Simulation summary

## interstitial H near the interface of nitrided SiO2 on 4H-SiC(11-20), 5.3 Å into the 4H-SiC from interface 2, bonded to 1 C + 1 Si at charge +1, bonded to 4 Si at charge -1
TASK results
remark: one site in one model; shallow levels aren't counted; its depth differs with its charge
favored charge state with the Fermi energy at the 4H-SiC VBM: 1 e
most stable charge state when EF lies at the CBM of 4H-SiC: -1 e